DFT results

crystal  symmetry  theory  remark  E_f [eV atom⁻¹]
Cd3Zn4SSe6  Cm, no. 8  r2SCAN+D4  -  -0.8
ScCuSnSe2Te  Cmcm, no. 63  SCAN+rVV10  doubtful: it includes the strain energy of another functional's geometry  -0.8
Lu6PS4  Cmcm, no. 63  SOGGA  doubtful: it includes the strain energy of another functional's geometry  -1.7
Rh3In4  R-3m, no. 166  optB88-vdW  doubtful: it includes the strain energy of another functional's geometry  -0.3
ZnTaNbN4  Imma, no. 74  WC  -  -0.8
Ga4Al2P3As3  P-4m2, no. 115  vdW-DF3-opt2  doubtful: it includes the strain energy of another functional's geometry  -0.4
In3Ga2N2Sb3  C2, no. 5  DFT-PBEsol  -  0.0
β-MoNi4  -  OFR2  doubtful: it includes the strain energy of another functional's geometry  -0.1
RuPdGa2  Fm-3m  BEEF-vdW  doubtful: it includes the strain energy of another functional's geometry  -0.4
ordered Rb2Al2.5In0.5  Imm2, no. 44  DFT-HSE06  -  0.0
ordered Mg0.4Zn0.6S  I-4m2, no. 119  r2SCAN+D3(BJ)  -  -1.3
ordered Sr0.5Ca0.5AsP2  P1, no. 1  DFT-HSE06  -  -0.7
Zr2TiN  P63/mmc, no. 194  BEEF-vdW  doubtful: it includes the strain energy of another functional's geometry  -0.8
Hf9Ta2NbO3  P-3m1, no. 164  OFR2  doubtful: it includes the strain energy of another functional's geometry  -1.1
BaSr2Te3  C2/c, no. 15  MACE-MPA-0 (machine-learned potential)  -  -1.8
La4CoBiSb  Amm2, no. 38  vdW-DF-cx  -  -0.6